DFT results

Formula	Space group	Theory	Volume [Å³ per atom]
MgZnSSe	P3m1	PBEsol	22.5